compound	system	theory	remark	adsorption energy before reaction (negative if bound) [eV]	overall reaction energy, from the separated reactants to the product [eV]
otherwise hydrogen-terminated Si(001) 2x1 surface	reaction P(SiH3)3(g) → P(SiH3)2* + SiH3* (dissociative adsorption) at the two atoms of one dimer (bare Si and bare Si), 2.36 nm² surface cell	HSE06-D3(BJ)//r2SCAN+rVV10 with a ωB97M-V cluster correction	not checked against measurements	-1.61	-2.87